Simulation summary

compound & symmetry & system & functional & remark & result \\
\hline
BaSn4Tl & P6/mmm & - & r²SCAN & - & net magnetic moment μ 0.00 μB/atom \\
Br4K2Pd & P4/mmm & - & r2SCAN+rVV10 & - & net magnetic moment μ 0.00 μB/atom \\
As2BeCs4 & R-3m & - & r²SCAN & - & volume 43.5 Å3/atom \\
SnTeTh2 & Fm-3m & - & r2SCAN+rVV10 & - & solar absorptance α_s (flat surface) 47 %; Q_LSP (−ε′/ε″) at 532 nm 0.00; spectral reflectance at 532 nm 58 %; visible light transmittance of a film 10 nm thick 15 % \\
CdNiF6 & R-3 & temperature: 300 & Boltzmann equation in PET-OMat (on a structure that the potential relaxed and DFT didn't) & - & average lattice thermal conductivity at 300 K from the Boltzmann transport equation with a machine-learned potential 2.80 W m⁻¹ K⁻¹; BTE-calculated κ_latt in the direction of easiest heat flow at 300 K (ML interatomic potential) 3.60 W m⁻¹ K⁻¹; lattice thermal conductivity along the least conductive direction at 300 K (BTE, machine-learned potential) 2.50 W m⁻¹ K⁻¹; max-to-min anisotropy ratio of the phonon thermal conductivity at 300 K from BTE calculations with a machine-learned force field 1.44; isotopically pure mean κ_L at 300 K (MLIP, BTE) 2.90 W m⁻¹ K⁻¹; average phonon linewidth as a percentage of frequency at 300 K from a BTE calculation with a machine learning potential (MLP) 4.3 % \\
ArAs2 & P63/mmc & - & r2SCAN+rVV10 & - & density 3.54 g/cc; E_compound − E_competing phases 25 meV atom⁻¹; atomisation energy per atom 2.05 eV/atom \\
Al4Ni2TiZn & I4/mmm & - & r²SCAN & - & net magnetic moment μ 0.00 μB/atom \\
CdNa2O4Sn & P2/m & - & r²SCAN & - & r2SCAN-calculated ε_inf 3.61 \\
CILa2 & P6_3/mmc & - & GGA-PBEsol & - & volume 26.0 Å3/atom \\
GaGeSiP & R3m & - & r2SCAN with independent particles and HSE06's gap, where absorption reaches 1 per μm & by direct transitions alone, 1.12 eV above the indirect gap & absorption onset (α = 1 μm⁻¹) 2.56 eV \\
F6Hg3Sn & P2_1/c & gap: G0W0, wavelength: 589, thickness: 500 & r2SCAN with independent particles and G0W0's gap & - & polarization anisotropy of the absorption onset 0.05 eV; α(589 nm) 0.00 per μm; independent-particle electronic dielectric constant 3.30; Abbe value 18.0 \\
PbRhZr & P-62m & - & r2SCAN+rVV10, from the Fermi surface & - & average Drude plasma frequency 2.66 eV \\
ClInSe & Pmmn & - & r2SCAN+rVV10 & - & theoretical VBM–CBM gap 1.24 eV \\
Ba2BiO6Rh & Fm-3m & - & HSE & - & theoretical VBM–CBM gap 0.00 eV \\
ZnSi3P4 & P2/m & - & r2SCAN+rVV10 & - & volume 20.8 Å3/atom \\
AlAuLi & P6_3/mmc & - & r²SCAN & - & volume 15.7 Å3/atom \\